1. CdSn7O8 (Amm2): HSE06+D3(BJ) theoretical largest gap near EF 0.390 eV, theoretical energy of the lowest unoccupied state relative to the highest occupied state 0.390 eV
2. Cd1 Cu2 Se4 Si1 (Pmn21, #31), C_{Se} defect (site 2 of 3), 1 in 16: DD-RSH-CAM (remark: doubtful) theoretical largest gap near EF 0.922 eV, total spin moment per cell 0.000 μ_B
3. Li1 O6 Sr3 Ta1 (R-3c, #167), V_{Li}^{×} defect, 44-atom cell: HSE06 theoretical largest gap near EF 5.275 eV, theoretical energy of the lowest unoccupied state relative to the highest occupied state 0.000 eV, total spin moment per cell 1 μ_B, maximum atom-resolved spin moment 0.144 μ_B
4. Cd2 Se4 Sn1 (I-4, #82): HSE06 theoretical largest gap near EF 1.709 eV, theoretical energy of the lowest unoccupied state relative to the highest occupied state 1.709 eV
5. CdZn5O6 (C2/m), neutral O vacancy (next to 1 Cd and 5 Zn), 24-atom cell: DSH theoretical largest gap near EF 2.030 eV, theoretical energy of the lowest unoccupied state relative to the highest occupied state 2.030 eV
6. As2 Au1 Cs3 K2 (R-3m, #166), Ar_{i}^{×} defect, 32-atom cell: LDA theoretical largest gap near EF 0.540 eV, theoretical energy of the lowest unoccupied state relative to the highest occupied state 0.540 eV
7. Cd3 Hg1 S8 Zn4 (Pm, #6), Au_{Zn} defect (site 1 of 4), 1 in 8: vdW-DF-cx (remark: doubtful) theoretical largest gap near EF 0.826 eV
8. Al1 Ga3 N4 (R3m, #160), V_{Ga}^{×} defect (site 3 of 3), 32-atom cell: r2SCAN (remark: doubtful) theoretical largest gap near EF 0.683 eV [expt.: Al0.25Ga0.75N (alloy, amorphous): optical gap = 4.1 eV (film, from transmission cutoff near 300 nm, UV-visible transmission)]
9. O2 Si1 (C2, #5): HSE06 theoretical largest gap near EF 7.488 eV, theoretical energy of the lowest unoccupied state relative to the highest occupied state 7.488 eV [expt.: O2 Si1 (amorphous, fused silica): band gap = 9.0 eV (298 K)]
10. Hf1 Mg1 O6 Y2 (R3, #146), V_{O}^{×} defect (site 1 of 2), 40-atom cell: r2SCAN theoretical largest gap near EF 3.118 eV, theoretical energy of the lowest unoccupied state relative to the highest occupied state 1.833 eV
11. BiSb5Te9 (P3m1): TASK theoretical largest gap near EF 0.563 eV, theoretical energy of the lowest unoccupied state relative to the highest occupied state 0.563 eV
12. Cu2 O8 Sr5 (I4/mmm, #139), Ca_{Sr} defect (site 2 of 2), 1 in 15: HSE06 theoretical largest gap near EF 2.081 eV, theoretical energy of the lowest unoccupied state relative to the highest occupied state 2.081 eV
13. As1 Ga3 In1 P3 (R3m, #160), Si_{As} defect, 1 in 4: HSE06 (remark: doubtful) theoretical largest gap near EF 0.686 eV, total spin moment per cell 0.000 μ_B, maximum atom-resolved spin moment 0.000 μ_B
14. 6H-Ba3SrTa2O9: HSE06 theoretical largest gap near EF 5.816 eV, theoretical energy of the lowest unoccupied state relative to the highest occupied state 5.816 eV
15. Cs4HBr3 (Cmmm): DD-RSH-CAM theoretical largest gap near EF 5.929 eV, theoretical energy of the lowest unoccupied state relative to the highest occupied state 5.929 eV
16. Ag3 P11 (Cm, #8), Sn_{P} defect (site 5 of 7), 1 in 22: LDA theoretical largest gap near EF 0.293 eV, theoretical energy of the lowest unoccupied state relative to the highest occupied state 0.000 eV